Formula, System, Functional, Remark, Hf 4f7/2 CLS relative to the substrate component [eV], "Hf 4f7/2 core-level shift excluding final-state screening, relative to the same line of the substrate [eV]", Screening component of the substrate-referenced hafnium 4f7/2 binding-energy shift [eV]
clean (001)-oriented monoclinic HfO2 surface, "surface Hf atom (bonded to 6 O and H; 1.2 Å below the adsorbate-free surface's top heavy atom) beside intact adsorbed trisilylamine, coverage 0.95 per nm²", r2SCAN ΔSCF on r2SCAN+rVV10 geometries, "its lab check passed, but had no case like this; the surface is metastable, as it has a lower form; at best metastable, as a reacted form is lower; a bond of the surface opens; less sure for a transition metal in a compound", 0.07, -0.01, 0.08